{"formula": "Si(110) surface with its remaining dangling bonds terminated by H", "case": "reaction Ge2H5* → GeH* + GeH4(g) (elimination from an adsorbed fragment; the group's GeH3 leaves with one of its own H atoms) at two bonded surface atoms (Si-Ge2H5 and Si-H), periodic surface cell, 1.25 nm²", "xc": "transition-state theory on ωB97M-V//r2SCAN+rVV10", "remark": "not checked against measurements; the products lie above the transition state", "log10 k (k in s⁻¹) at 400 °C": 1.1, "log10 k (k in s⁻¹) at 600 °C": 3.9, "log10 k (k in s⁻¹) at 800 °C": 5.7, "log10 k (k in s⁻¹) at 1000 °C": 6.9}